We ran r²SCAN (on a learned potential's structures, which DFT didn't relax again where its forces were small, with any size correction from that potential's own relaxations) on barium niobium oxide (BaNb<sub>2</sub>O<sub>6</sub>) [No. 55] (remark: here with no correction for the supercell's size) and found that its diffusion barrier of oxygen vacancies along the easiest route is 0.50 eV.
When Ag [No. 225] (spin-unpolarized) is calculated with DFT-r2SCAN, the enthalpy of formation is 0.0 eV per atom.
When intermetallic OsIn<sub>3</sub> [No. 136] is calculated with r²SCAN+rVV10, the bulk modulus K is 109 GPa.
When a (001)-oriented surface of barium chromium nitride (BaCrN<sub>2</sub>) [No. 129] is calculated with the study of adsorption in HSE06+D4 (starting from r²SCAN's structures), the ΔE_H* (HSE06+D4) is 0.14 eV, the ΔE_Cl* (HSE06+D4) is -2.45 eV and the HSE06-D4 adsorption energy of H relative to that of Cl is 2.60 eV.